Crystal, Space group, Functional, Remark, Result
FeCo2Ga3, P4/mmm, DFT-r2SCAN, -, formation energy -0.12 eV atom⁻¹
Ca2RuCu3Ge4, P-4m2, DFT-r2SCAN, "metallic, and in good metals electrons carry most of the heat", S-wave velocity V_S 2.33 km/s; average acoustic velocity 2.62 km/s; characteristic Debye temperature Θ 301 K; amorphous limit of the lattice thermal conductivity 0.78 W/m-K
Ba2RhPt3In4, P-4m2, DFT-r2SCAN, elastically unstable, 11 component of the elastic stiffness tensor in Voigt notation 104 GPa; 12 component of the elastic stiffness tensor in Voigt notation 63.2 GPa; 13 component of the elastic stiffness tensor in Voigt notation 75.3 GPa; 33 component of the elastic stiffness tensor in Voigt notation 110 GPa; 44 component of the elastic stiffness tensor in Voigt notation 5.2 GPa; 66 component of the elastic stiffness tensor in Voigt notation -3.5 GPa
TlNpSnCl6, P-31c, r2SCAN+rVV10, -, NN Np–Cl separation 2.75 Å; NN Sn–Cl separation 2.83 Å; NN Tl–Cl separation 3.17 Å
LaYCo4P4, P4/mmm, DFT-r2SCAN, -, E_F-referenced center of mass of the occupied Co 3d partial DOS -2.30 eV; electron occupation of the 3p subshell per phosphorus atom 3.7; E_F-referenced center of mass of the occupied P 3p partial DOS -4.82 eV
Ba3Pd2In4, C2/m, DFT-r2SCAN, -, cell volume per atom 30.8 Å³/atom
Ca2LaIr, Pnma, DFT-r2SCAN, -, imaginary dielectric function ε_2 (interband only) at 3 eV 9.4; imaginary dielectric function ε_2 (interband only) at 5 eV 5.0
NaCuPS4, I4/mcm, DFT-r2SCAN, -, electron occupation of the 3d subshell per copper atom 9.5; occupied Cu 3d band centre relative to the VBM -2.90 eV; electron occupation of the 3p subshell per phosphorus atom 2.8; electron occupation of the 3p subshell per sulfur atom 4.7; occupied S 3p band centre relative to the VBM -3.38 eV
Tl2MoF6, P-3m1, r2SCAN+U, -, J_s 0.16 T
Fe6ZnInN2, R-3m, DFT-r2SCAN, -, main component V_zz of the EFG tensor at Zn 0.09 ×10²¹ V/m²; asymmetry parameter of the electric field gradient at Zn 0.00; absolute value of the nuclear quadrupole coupling constant of zinc 0.278 MHz; highest NQR transition frequency for Zn 0.083 MHz; main component V_zz of the EFG tensor at In 1.44 ×10²¹ V/m²; asymmetry parameter of the electric field gradient at In 0.00
Cu3BSe4, I-42m, DFT-HSE06, -, calculated electronic band gap 0.00 eV
MnGaSe3, C2/m, DFT-r2SCAN, -, mean Mn spin magnetic moment including the spin polarization it induces 3.91 μ_B
CaLaPdAg, F-43m, DFT-r2SCAN, -, NN Ca–Ag separation 3.18 Å; NN Ca–Pd separation 3.18 Å; NN La–Pd separation 3.18 Å
V2CS, R-3m, DFT-r2SCAN, -, mean Bader effective charge Q_B of V 1.45 e; mean Bader effective charge Q_B of C -1.79 e; mean Bader effective charge Q_B of S -1.11 e
TiCo2Au, P4/mmm, DFT-r2SCAN, -, CIELAB lightness 85; redness (a*) 0.00; colour coordinate b* 1; CIELAB chroma C* 1
Zr5Sb3P, P63/mcm, DFT-r2SCAN, -, unscreened plasma frequency 2.95 eV; √⟨v_F²⟩ 3.22 ×10⁵ m/s; product of electrical resistivity ρ and carrier mean free path λ 19.7 ×10⁻¹⁶ Ω m²; smallest principal plasma frequency 2.69 eV; maximum plasma frequency 3.41 eV; resistivity–mean free path product along the best axis 14.6 ×10⁻¹⁶ Ω m²